Calculated properties

When a Zn atom (with a share of the trapped electrons; neighbours O at 1.94, 1.95 and 2.01 Å; nearest metal In at 2.56 Å; 3.58 Å from the defect) at interstitial H (charge -1; as a hydroxyl; nearest metals Zn at 2.3 Å, Zn at 2.4 Å, Ga at 2.6 Å, Zn at 2.6 Å and In at 3.0 Å) in amorphous phase of In-Ga-Zn-O with 1:3:6 cation stoichiometry is calculated with r²SCAN ΔSCF (remark: not checked against measurements; a learned potential made the glass; metals trap two of the electrons, and in HSE06 such forms are almost never as stable as charge +1; includes a lasting rearrangement of the glass; without the cell's charged background, about 0.2 eV higher per unit of positive charge), the core-level Zn 2p binding-energy shift (relative to its element's mean in the defect-free film) is -0.30 eV.
We ran ωB97X-D3(BJ) on the gas-phase abstraction (η6-ethylbenzene)(η4-1,3-butadiene)ruthenium + NH2 → Ru(cyclo[C(CHCH3)CHCHCHCHCH])(CH2CHCHCH2) + NH3 (PhEt: ethylbenzene) and found that its activation entropy at 298 K and 1 bar (from separated reactants, doublet path) is -148.6 J/(mol K) and its zero-point contribution to the activation enthalpy (from separated reactants, doublet path) is -2.2 kJ/mol.
When the reaction MoO2Br2* → MoOBr2* + O* on Mo(110) precovered with 10.7 Si per nm² (1.12 nm² cell) is calculated with RPBE//rev-vdW-DF2, the energy of the transition state relative to the gas-phase reactant is 0.41 eV.
We ran r²SCAN-D4//ωB97X-D3(BJ) on the gas-phase ion-pair formation e⁻ + BPhCl2 → BCl2⁺ + Ph⁻ + e⁻ (remark: not checked against measurements) and found that its thermochemical threshold energy at 0 K is 11.36 eV.
When nickel adatom layer on the aluminum-terminated NiAl(100) surface (supercell area of 1.0 nm²) is calculated with rev-vdW-DF2 (remark: not checked against measurements; the program warned about an electronic state), the mean formation energy per adsorbate (4.0 per nm², against Ni(s)) is -0.39 eV, the mean formation energy per adsorbate (6.0 per nm², against Ni(s)) is -0.36 eV, the mean formation energy per adsorbate (8.0 per nm², against Ni(s)) is -0.32 eV and the mean formation energy per adsorbate (20.1 per nm², against Ni(s)) is -0.05 eV.
We ran PBEsol on rescaled r²SCAN geometries on the Ar interstitial in iridium monosilicide (IrSi) (Pnma, no. 62) (at 1 bar Ar, assuming no compound formation) (remark: not checked against measurements; the small cell strains the interstitial, raising its energy) and found that its log10 of the solubility in Ar atoms per host atom (100 °C) is -115.8, its log10 of the solubility in Ar atoms per host atom (400 °C) is -67.3 and its log10 of the solubility in Ar atoms per host atom (800 °C) is -44.8.
We ran BEEF-vdW on rev-vdW-DF2 geometries on an ordered monolayer of the sulfonic acid C10H5F17O3S (R-SO3H → RSO3* + H*, R = 1H,1H,2H,2H-perfluorodecyl, H* on a surface anion) on clean monoclinic ZrO2(001) (remark: not checked against measurements; the surface may rebuild to a lower form; a small difference, which magnifies errors; at one density or more, includes a rearrangement of the surface) and found that its reaction energy per added molecule (on going from 1.86 to 2.48 per nm², negative if favourable) is -2.8 eV and its reaction energy per added molecule (on going from 2.48 to 3.73 per nm², negative if favourable) is -2.8 eV.
When a Mn-on-Si substitution in β-silicon carbide (3C polytype, charge 0, spin 3/2, about Cs symmetry, nucleus: Si with 4 C at 1.85 to 1.89 Å, 3.13 Å from the atom with the most spin) is calculated with DD-PBE0 on HSE06 geometries, the net spin on the atom (in its Voronoi cell) is 0.025 electrons.
We ran transition-state theory on r²SCAN+rVV10 on the etch step (*Ge)(*GeH)Ge(OH)2 + H2O(g) + NH3(g) → (*Ge)Ge(OH)3 + *GeH2 + NH3(g) (H2O breaking the Ge-Ge chain bond, with NH3 as the proton's relay; once the site has reacted with 1 H2O) on Ge(110) surface with each topmost Ge atom bonded to one H atom (cell area 1.36 nm²) (remark: this method missed its lab check on barriers) and found that its log10 of the rate constant of crossing the barrier in s⁻¹ (from the adsorbed state, 25 °C) is -13.3, its log10 of the rate constant of crossing the barrier in s⁻¹ (from the adsorbed state, 250 °C) is -2.4 and its log10 of the rate constant of crossing the barrier in s⁻¹ (from the adsorbed state, 600 °C) is 3.4.
When a free-standing (101) film of 6 cation layers cut from rutile (P42/mnm) GeO2 (2×1 cell, with 2 × (O replaced by 2 F) on each face per 46 Å² cell) is calculated with one-shot HSE06 on r²SCAN+rVV10 orbitals and geometries (remark: not checked against measurements; the k-mesh can miss a band edge), the electron affinity (from the bulk band edge, mean of both faces) is 6.34 eV.
When the reaction Ge-Ge + HF → Ge-F + H-Ge of one molecule with one Ge-Ge bond in non-crystalline GeSe (product, at a typical 2.53 Å Ge–Ge bond, attacked Ge bonded to 2 Se and 2 Ge, leaving Ge to 2 Se and 2 Ge at 95°, 108° and 139° to the bond) is calculated with r²SCAN+rVV10 (remark: a learned potential made the glass; other bonds change too), the distance from the attacked Ge to the leaving Ge is 3.34 Å, the distance from the attacked Ge to the molecule's F is 1.82 Å, the distance from the molecule's F to the transferred H is 2.45 Å and the distance from the leaving Ge to the transferred H is 1.89 Å.
When the gas-phase reaction e + YCl2(NiPr2) → YCl(NiPr2)⁺ + Cl + 2e with rearrangement of the fragment ion is calculated with ωB97M-V//ωB97X-D3(BJ) (remark: not checked against measurements), the thermochemical threshold energy at 0 K is 10.81 eV.
We ran DD-PBE0 on HSE06 geometries on Ti on Hf's site next to Zr on Hf's site in monoclinic HfO2 (P21/c) (charge -1, spin 1/2, about C1 symmetry, nucleus: O with 2 Hf at 2.00 to 2.09 Å and 1 Ti at 2.05 Å, 2.05 Å from the atom with the most spin) and found that its isotropic ¹⁷O hyperfine coupling a is 4.27 MHz, its axial ¹⁷O hyperfine coupling b (A∥ = a + 2b) is -2.14 MHz, its quadrupole coupling eQVzz/h of ¹⁷O is 0.91 MHz and its net spin on the atom (in its Voronoi cell) is 0.018 electrons.
When a F–Ti defect pair (F_O–Ti_Mg) in magnesium oxide (MgO) (Fm-3m, no. 225) (charge +1, spin 1, about C4v symmetry, nucleus: O with 6 Mg at 2.08 to 2.15 Å, 3.62 Å from the atom with the most spin, mean of 4 alike) is calculated with DFT-HSE06, the principal ¹⁷O hyperfine value (smallest in size) is 0.13 MHz, the principal ¹⁷O hyperfine value (middle in size) is 0.17 MHz, the principal ¹⁷O hyperfine value (largest in size) is -0.63 MHz and the core-polarization part of the isotropic ¹⁷O hyperfine coupling is 0.03 MHz.
We ran PBEsol ΔSCF on r²SCAN geometries on a Hf–Hf defect pair (Hf_La–Hf_La) in A-type lanthanum oxide (charge 0, on the O site with 4 La at 2.37 to 2.45 Å, atom: Hf with 5 O at 2.06 to 2.13 Å, part of the defect) (remark: such values missed their lab check, which had only other elements; the frozen core may make Hf's shifts 10 to 20% too large) and found that its core-level Hf 4f binding-energy shift (relative to Hf on La's site at charge +1) is -0.94 eV.
When Al(C2H5)3* dissociation to Al(C2H5)2* and C2H5* on Al-precovered, Al-terminated Al3Ta(110) (17.2 added atoms/nm²) (supercell area of 1.4 nm²) is calculated with RPBE//rev-vdW-DF2 (remark: the surface itself rearranges; the reactant is unbound in this method, so this means little), the activation barrier from the adsorbed reactant is 0.22 eV.